Calculated properties

Calculations on Ge4 Hf4 S3 Se1 in #107 with PET-OMat-S (machine-learned potential) yield an incompressibility of 119 GPa.
Calculations on Se1 Sr3 Te2 in #164 with PET-MAD-S 1.6 (machine-learned potential) yield an incompressibility of 38 GPa.
With GGA-PBEsol, we obtain for Ga1 V5 in #65 an incompressibility of 185 GPa.
Calculations on Ag1 Cs3 Rb2 Sb2 in #166 with GGA-PBEsol yield an incompressibility of 15 GPa.
Calculations on Ga1 Gd3 O1 in #221 with MACE-MPA-0 (machine-learned potential) (remark: not the ground state) yield an incompressibility of 88 GPa.
With PET-OMat-S (machine-learned potential), we obtain for I4 K2 Rb1 Tl1 in #10 an incompressibility of 11 GPa.
With MACE-MPA-0 (machine-learned potential), we obtain for Cu1 Ru2 W1 in #40 an incompressibility of 287 GPa.
Calculations on Pd1 Pt1 Sb2 Sr2 in #7 with GGA-PBEsol yield an incompressibility of 70 GPa.
With GGA-PBEsol, we obtain for Ge1 O8 Sb2 Sr1 in #12 an incompressibility of 51 GPa.
With GGA-PBEsol, we obtain for CaGa3 in Pm-3m an incompressibility of 51 GPa.
With PET-OMat-S (machine-learned potential), we obtain for Al2 In4 P1 Sb5 in #156 an incompressibility of 42 GPa.
Calculations on MgHg4SeTe4 in R3m with PET-OMAD-S (machine-learned potential) yield an incompressibility of 41 GPa.